Calculations on polar orthorhombic (Pca21) Hf0.5Zr0.5O2 with V on 6.25% of the cation sites and N on 3.12% of the anion sites (stress-free, one quasi-random Hf15Zr15V2O62N2 cell, lowest unconstrained path found for polarization reversal in 32 formula units) with HSE06 on r2SCAN+rVV10 geometries yield a calculated band gap (at the transition state) of 3.9 eV.
Calculations on the reaction Co(CH2CHCH2)(CO)3(g) + AlH(CH3)2(g) → CoAl(s) + 5/2 C2H2(g) + 3 CO(g) + 7/2 H2(g) with ωB97M(2) with measured sublimation enthalpies and rev-vdW-DF2's formation energy of the solid (remark: the same calculation in ωB97M-V missed its lab check) yield a reaction enthalpy at 298 K of 8.10 eV.
With harmonic transition-state theory on RPBE//rev-vdW-DF2, we obtain for the reaction SiCl2F2* → SiClF2* + Cl* on Si-terminated IrSi(011) (axes b < a < c) (remark: the reactant is unbound in this method, so this means little) a log10 of the forward rate constant in s⁻¹ (200 °C) of 1.9, a log10 of the forward rate constant in s⁻¹ (300 °C) of 3.7 and a log10 of the forward rate constant in s⁻¹ (400 °C) of 4.9.
Calculations on a freestanding Hf0.5Zr0.5O2 membrane with (011) faces and 3 cation layers, derived from the monoclinic P21/c polymorph (Hf planes alternating with Zr planes, no capping or adsorbates) with r2SCAN+rVV10 (remark: not checked against measurements) yield a mean cation Bader charge in cation layer 1 (counted from the face with the higher vacuum level) of 2.59 e, a mean cation Bader charge in cation layer 2 (counted from the face with the higher vacuum level) of 2.63 e and a mean cation Bader charge in cation layer 3 (counted from the face with the higher vacuum level) of 2.56 e.
Calculations on V8N in P4_2/mnm, tetragonal (r2SCAN-relaxed structure) with PBEsol + Boltzmann transport with a constant mean free path (remark: the same calculation in r2SCAN missed its lab check; so anisotropic that a polycrystal's value can lie far from the mean) yield an apparent carrier density from the size of the mean Hall coefficient at 295 K of 3.20 ×10²² cm⁻³ and a Hall mobility at 295 K per nm of mean free path of 2.05 cm²/(V s).
Calculations on scission of surface-bound CCHCH2CCCHC into surface-bound CHCCCH2CHC and a carbon adatom on Ir(111) with optB88-vdW//rev-vdW-DF2 (remark: the same calculation in rev-vdW-DF2 missed its lab check) yield an activation barrier from the adsorbed reactant of 1.43 eV.
With r2SCAN+rVV10 on rev-vdW-DF2 geometries, we obtain for an ordered monolayer of the alcohol C18H38O (R-OH → RO* + ½ H2, R = octadecyl) on pristine W(110) (remark: this kind of calculation missed its lab check) a packing density with the lowest energy per molecule (out of 3.54, 4.04 and 4.72) of 3.54 molecules/nm².
With r2SCAN meta-GGA, we obtain for the oxygen vacancy near the interface of a HfO2/SiO2 bilayer on (001)-oriented Si0.75Ge0.25 strained to the lattice parameter of Si (2.2 Å into the amorphous SiO2 from interface 1, the upper (001) face of Si0.75Ge0.25 against SiO2, at a site bonded to 2 Si, Fermi level at the VBM of Si0.75Ge0.25, against O2 molecules) (remark: one site in one model; not checked against measurements) a formation energy (charge 0) of 5.62 eV.
Calculations on the V/o-Hf0.5Zr0.5O2/V stack in short circuit ((001)-oriented Pca2_1 film, (110)-oriented metal) (8 cation planes thick, ordered alloy, bcc V strained to fit the film, abrupt single-domain model, polarization counted from cubic fluorite, at the interface that the polarization points away from) with r2SCAN+rVV10 (remark: not checked against measurements) yield a distance from the film's outermost cations to the electrode's first plane of 2.70 Å, a buckling of the electrode's first plane of 0.31 Å, a Bader charge of the nearer half of the electrode of 4.70 e/nm², a mean Bader charge of the film's outermost O of -1.36 e and a greatest height of the film's O beyond its outermost cations of 1.46 Å.
With optB88-vdW//rev-vdW-DF2, we obtain for Sc(acac)3 adsorbed on Al/Sc-terminated Al3Sc(111) (acac: acetylacetonate) (remark: the same calculation in rev-vdW-DF2 missed its lab check on binding energies) a harmonic free energy of adsorption at 10 Pa (200 °C) of -1.40 eV, a harmonic free energy of adsorption at 10 Pa (300 °C) of -1.02 eV and a harmonic free energy of adsorption at 10 Pa (400 °C) of -0.64 eV.
With RPBE//r2SCAN+rVV10, we obtain for the etch step (*Ge)3GeH + HF(g) + H2O(g) → (*Ge)3GeF + H2(g) + H2O(g) (HF replacing H, with H2O as the proton's relay) on H-Ge(111) surface with each top Ge atom singly terminated (simulation cell of 1.25 nm²) (remark: r2SCAN+rVV10 missed its lab check on barriers) an activation barrier (from the adsorbed state) of 1.46 eV, a transition-state energy (relative to the separated reactants) of 1.29 eV and a reverse barrier (from the adsorbed products) of 1.69 eV.
Calculations on gaseous Cu(OH2) (name: aquacopper) with ωB97M-V//ωB97X-D3(BJ) (remark: not checked against measurements) yield an adiabatic ionization energy of 6.14 eV.
With r2SCAN+rVV10, we obtain for one Kr atom in porous carbon-doped oxide (SiCOH) with a methyl-to-silicon ratio of 2:3 (Si27C18O45H54 supercell) (lowest-energy interstitial site of one cell, centre 3.15 Å from the nearest pristine host atom, shortest contact with the host Kr···H 3.21 Å) (remark: not checked against measurements; the glass is a bond-switching model) a solution energy (from the free gas, negative if bound) of -0.24 eV and a zero-point correction to the solution energy of 0.01 eV.
With a mean-field microkinetic model on rev-vdW-DF2 (worse than guessing on published processes), we obtain for thermal ALD of Rh on Rh(111) using Rh(acac)(cod) and N2O (doses: 10 Pa for 2 s then 100 Pa for 10 s, with 5 s purges, acac: acetylacetonate, cod: 1,5-cyclooctadiene) (remark: this model missed its lab check; the model has no sink for the precursor's carbon, so any that stays limits growth; rests on which adsorbates are assumed to crowd each other; the precursor may go on decomposing, so the real window may end far lower; the film may be impure) a lowest temperature of the ALD window (scanned from 50 to 400 °C) of 275 °C.
Calculations on V_O defect in amorphous In-Zn oxide, In/Zn = 1/1 (mean of 4 O sites, each with 2 In + 2 Zn nearest neighbours, EF = CBM, against ½O2) with HSE06 hybrid DFT (remark: a learned potential made the glass; not checked against measurements; some of its traps are shallow in r2SCAN, and may ionise in a larger cell) yield a formation energy (charge 0) of 3.30 eV.
With ωB97M(2)//PBE0-D3(BJ), we obtain for the gas-phase reaction PH2(NEt2) → PH + HNEt2 (remark: not checked against measurements) a reaction enthalpy at 298 K of 205.9 kJ/mol.
Calculations on the gas-phase dissociative electron attachment e⁻ + HfCp2Me → HfCp2⁻ + CH3 with B2GP-PLYP-D3(BJ)//ωB97X-D3(BJ) (remark: not checked against measurements) yield a thermochemical threshold energy at 0 K of 3.02 eV.
With scalar-relativistic PBE0, we obtain for a single gas-phase pair of neutral Na and Au atoms (lowest electronic state found, classical scattering, repulsive part of the potential, vs. center-of-mass energy) (remark: not checked against measurements) a momentum-transfer cross section (at 100 eV) of 3.79 Å², a momentum-transfer cross section (at 300 eV) of 2.27 Å², a momentum-transfer cross section (at 1000 eV) of 1.17 Å² and a momentum-transfer cross section (at 3000 eV) of 0.584 Å².
With PBE0-D3(BJ)//ωB97X-D3(BJ), we obtain for neutral loss of NH2 on electron ionization of gaseous SiF3(NH2) (products: SiF3⁺ + NH2 + 2 e⁻) (remark: not checked against measurements) a thermochemical threshold energy at 0 K of 14.14 eV.
Calculations on tetrakis(ethylmethylamido)hafnium adsorbed on hydroxylated m-ZrO2(-111) with 4.5 × 10¹⁴ bridging OH/cm² (A = 1.33 nm² per cell) with HSE06-D3(BJ)//r2SCAN+rVV10 (remark: not checked against measurements; includes a rearrangement of the surface) yield a molecular adsorption energy (negative if bound) of -2.65 eV.
Calculations on the band of the Ge-H stretch of GeH2 bonded to two Si (the higher in wavenumber of 2 such; one mode per cell) at the reacting site before the step Cl* + H* → HCl(g) (with one atom from each of two neighbouring top atoms that aren't dimerised (GeH-Cl and GeH-H); each site atom also has an outer H) on Si(001)-2×1 with adsorbed H on all spectator sites (in-plane cell area of 2.4 nm²) with DFT (PBEsol) (remark: not checked against measurements; rough, from few k-points) yield an infrared intensity (per cell, summed over both in-plane directions) of 3.8 km/mol.
With HSE06 on r2SCAN geometries, we obtain for a Zn atom (bonded to 4 O at 1.92 to 2.08 Å) (the lower in coupling of 2 such) in amorphous indium gallium zinc oxide with an atomic ratio of In:Ga:Zn = 5:1:6 (defect-free quenched configuration #3) (remark: such values missed their lab check; a learned potential made the glass) a quadrupole coupling C_Q of ⁶⁷Zn of 17.6 MHz.
With r2SCAN+rVV10, we obtain for one N2 molecule in a-HfSiO4 (in the bottleneck ring (3 Hf, 4 Si, 7 O) of one supercell, centered 1.52 Å from the nearest atom of the undistorted network, nearest contact 2.27 Å (N–Hf)) (remark: a learned potential made the glass) a length of the hop over the barrier of 4.9 Å, a largest net move of an atom of the glass in the hop over the barrier of 0.5 Å, a barrier of that single hop from its shallower side (at coarser settings) of 1.35 eV and a barrier of that single hop from its deeper side (at coarser settings) of 1.98 eV.
Calculations on the dissociative attachment process e + HfCl2Br → Cl⁻ + HfClBr in the gas phase with ωB97M-V//ωB97X-D3(BJ) (remark: not checked against measurements; spin-contaminated) yield a thermochemical threshold energy at 0 K of 1.46 eV.
With B2GP-PLYP-D3(BJ)//ωB97X-D3(BJ), we obtain for the gas-phase dissociative electron attachment e⁻ + NsBu2 → CH3CH2CH(CH3)N⁻ + CH3CHCH2CH3 (parent molecule: di-sec-butylaminyl radical) (remark: not checked against measurements) a thermochemical threshold energy at 0 K of 2.79 eV.
With r2SCAN meta-GGA, we obtain for an O atom (bonded to 2 Ga and 1 Zn; 3.44 Å from the defect) at interstitial H (charge +1; as a hydroxyl; nearest metals Zn at 2.5 Å, In at 2.7 Å, Zn at 2.8 Å, Ga at 3.0 Å and Zn at 3.0 Å) in amorphous In-Ga-Zn oxide (In:Ga:Zn = 1:3:2) (remark: such values missed their lab check; a learned potential made the glass) a quadrupole coupling C_Q of ¹⁷O of 4.21 MHz and a field-gradient asymmetry η of 0.19.
Calculations on a Hf atom (in C11H25HfN3; bonded to 3 N and 5 C, and to O of the surface) of reacted HfCp(NMe2)3 (turned into C11H25HfN3 (with H2 from the slab, on O)) on (0001) surface of α-quartz (SiO2) with 9.7 geminal silanol groups per nm² (adsorbed at a surface density of 0.70 × 10¹⁴ per cm²) with r2SCAN+rVV10 (remark: other products may be lower) yield a shortest bond length Hf-N of 2.07 Å, a longest bond length Hf-N of 2.39 Å, a shortest bond length Hf-C of 2.48 Å, a longest bond length Hf-C of 2.52 Å, a bond length Hf-O (to the surface) of 2.02 Å and a height above the adsorbate-free surface's top heavy atom of 2.4 Å.
With ωB97X-D3(BJ), we obtain for the gas-phase abstraction SiBr4 + SiCl3 → SiBr3 + SiBrCl3 a reaction entropy at 298 K and 1 bar of 13.1 J/(mol K) and a zero-point contribution to the reaction enthalpy of 0.7 kJ/mol.
Calculations on one H2O molecule in hydrogenated amorphous silicon carbonitride (SiCN:H) with 21% H (modelled as Si46N32C26H28) (at one cell's bottleneck, in a ring of 9 Si, 4 C and 5 N atoms, centred 1.42 Å from the nearest atom of the undisturbed glass, closest contact H to H 1.71 Å) with PBE0-D3(BJ) on r2SCAN+rVV10 geometries (remark: not checked against measurements; the glass is a bond-switching model; for the intact gas, which may also react with the glass) yield a barrier to permeation (highest point of the easiest path through the glass, relative to the free gas) of 1.20 eV and a barrier to diffusion (highest point of the easiest path through the glass, relative to the lowest site) of 1.86 eV.
With r2SCAN meta-GGA, we obtain for sulfur at the oxygen position in InGaZnO4 in P2/m, monoclinic (ordered cation arrangement, at the O site with 2 Ga and 2 Zn nearest neighbours, mean distance 1.99 Å, net magnetization 1 μB in charge state +3 and 0 μB in charge state +2, metastable structure in charge state +3) (remark: one charge is never the lowest (negative U); an unsure charge correction; one charge would lose its carrier to a band; from an extrapolated curve; such values missed their lab check) a relaxation energy (charge +3, from the geometry of charge +2) of 0.64 eV and a Huang Rhys factor (charge +3, from the geometry of charge +2) of 30.
Calculations on the reaction cyclo[C(CHC)CHCHCHCH]* → CHCHCHC(CH)CHC* on Ru(0001) precovered with 3.9 O per nm² (in-plane cell area 1.02 nm²) with harmonic transition-state theory on optB88-vdW//rev-vdW-DF2 (remark: the same calculation in rev-vdW-DF2 missed its lab check on clean surfaces' barriers; the layer rearranges into a higher form than its reference, and a lower one may exist) yield a log10 of the forward rate constant in s⁻¹ (200 °C) of 0.6, a log10 of the forward rate constant in s⁻¹ (300 °C) of 2.7, a log10 of the forward rate constant in s⁻¹ (400 °C) of 4.2 and a log10 of the backward rate constant in s⁻¹ (300 °C) of 8.6.
With transition-state theory with Eckart tunneling on ωB97M-V//ωB97X-D3(BJ), we obtain for the gas-phase abstraction Ru(C2H5)Cp(CO)2 + CH3 → Ru(CH3CH)Cp(CO)2 + CH4 (remark: not checked against measurements) a log10 of the reaction probability per collision (100 °C, high-pressure limit) of -8.4, a log10 of the reaction probability per collision (200 °C, high-pressure limit) of -7.6, a log10 of the reaction probability per collision (300 °C, high-pressure limit) of -7.0 and a log10 of the reaction probability per collision (400 °C, high-pressure limit) of -6.6.